First-principles data

Q: What does PBEsol give for the (001) face of Ba1 Se3 Si1 [C2/m] (film 16.0 angstroms in thickness)?
A: The specific surface energy is 0.15 J/m².

Q: What does HSE06 give for In1 La1 O1 Se2 [P4/nmm]?
A: The calculated E$_{g}$^dir is 1.951 eV.

Q: What does rMS-RPBEl give for the Zn$_\text{Pd}$ defect in Sc-Pd-Ag compound Sc$_{2}$Pd$_{2}$Ag [P4/mbm] (1 out of 12)?
A: The DOS within ~0.4 eV of E$_{F}$ is 0.654 states/eV per atom.

Task: estimate the r2SCAN result for the (100) surface of Rb2CaBr4 [C2/m] (12.2 Å film).
Answer: calculated E$_{g}$^dir 4.905 eV

Task: estimate the PBEsol result for the (001) surface of Ca3CrN3 [Cmcm] (5.0 Å film).
Answer: VBM depth below vacuum 2.96 eV

Q: What does r2SCAN give for the Fe$_\text{Cu}$ defect in Sc-Co-Cu-Sn compound ScCoCuSn [F$\bar{4}$3m] (1 out of 8)?
A: The lattice constant a is 6.237 Å, the ⟨d$_{NN}$⟩ (dopant site, 8-fold coordination) is 2.674 Å and the per-atom volume change ΔV/V$_{0}$ is -0.728 %.

Q: What does HSE03 give for the (10$\bar{1}$1) face of Mg-Pd-Al compound Mg$_{3}$Pd$_{4}$Al$_{2}$ [P$\bar{3}$m1] (film 10.3 angstroms in thickness) (remark: doubtful: it includes the strain energy of another functional's geometry)?
A: The specific surface energy is 1.47 J/m².

Q: What does r2SCAN give for the (10$\bar{1}$1) face of Cu-Zn compound Cu$_{6}$Zn [R$\bar{3}$] (film 12.7 angstroms in thickness)?
A: The work function φ is 4.33 eV.

Q: What does vdW-DF-cx give for neutral antisite vanadium on the tungsten sublattice in V-W compound V$_{3}$W [Fm$\bar{3}$m] (32-atom simulation cell) (remark: doubtful: the average over energy may be far from the value at the Fermi level itself, and can even change the other way)?
A: The DOS within ~0.4 eV of E$_{F}$ is 1.403 states/eV per atom.

Task: estimate the r2SCAN result for the Sr-Au-Ga compound SrAu$_{5}$Ga [I$\bar{4}$m2].
Answer: DOS within ~0.2 eV of E$_{F}$ 0.291 states/eV per atom

Q: What does MS-B86bl give for the neutral O$_\text{i}$ defect in As1 Br6 Cd1 Tl1 [P312] (27-site supercell, all Δμ = 0 relative to the elemental phases) (remark: doubtful: it includes the strain energy of another functional's geometry)?
A: The formation energy E$_{f}$ is 0.50 eV.

Task: estimate the HSE06 result for Hg substituting for Al (site 3 of 3) in Sc2InAl3N6 [Pmm2] (1 in 12).
Answer: energy of substitution 7.58 eV